Simulation summary

Within DFT-r2SCAN, BaMgO2 (Pnma, #62) is found to have a shear elastic modulus of 47 GPa and an E of 116 GPa.

N2TiZn (I-42d, #122) was studied in DFT-r2SCAN, where its shear elastic modulus equals 63 GPa and its E equals 169 GPa.

ordered Hf0.5Zr0.5O (P-6, #174) was studied in DFT-r2SCAN, where its shear elastic modulus equals 132 GPa and its E equals 329 GPa.

Within DFT-r2SCAN, As2NiY2 (P63/mmc, #194) is found to have a shear elastic modulus of 55 GPa and an E of 139 GPa.

CuN8Ti4Zn3 (P1, #1) was studied in DFT-r2SCAN, where its shear elastic modulus equals 51 GPa and its E equals 139 GPa.

Within DFT-r2SCAN, La2ZnO2 (I4/mmm) is found to have a shear elastic modulus of 22 GPa and an E of 58 GPa.

Within DFT-r2SCAN, V9InSn2 (P-3c1) is found to have a shear elastic modulus of 66 GPa and an E of 167 GPa.

Within r²SCAN+U, ZnMn2(PO4)2·H2O (P21/c, #14) is found to have a shear elastic modulus of 38 GPa and an E of 99 GPa.

Within DFT-r2SCAN, LaAl (Pm-3m) is found to have a shear elastic modulus of 32 GPa and an E of 79 GPa.

Within r²SCAN+rVV10, HfOs2Si (Fm-3m, #225) is found to have a shear elastic modulus of 123 GPa and an E of 321 GPa.

Within r²SCAN+U, Co2NaO4 (I41/amd, #141) is found to have a shear elastic modulus of 48 GPa and an E of 131 GPa.

Within DFT-r2SCAN, GeIr3O12Rb2 (R-3m, #166) is found to have a shear elastic modulus of 80 GPa and an E of 200 GPa.

GaNaSn (F-43m, #216) was studied in r²SCAN+rVV10, where its shear elastic modulus equals 22 GPa and its E equals 54 GPa.

O3TeZn (R-3, #148) was studied in r²SCAN+rVV10, where its shear elastic modulus equals 25.5 GPa and its E equals 63.4 GPa.

ZnCr5N4 (Cmcm) was studied in DFT-r2SCAN, where its shear elastic modulus equals 135 GPa and its E equals 328 GPa.

Al3NiO6 (R3, #146) was studied in r²SCAN+U, where its shear elastic modulus equals 147.2 GPa and its E equals 368 GPa.